Simulation summary

PBEsol predicts that SrY2F8 (C2/m) has a calculated energy band gap of 7.10 eV. r2SCAN+rVV10 gives TiCr2S6 (C2/m) a calculated energy band gap of 0.00 eV.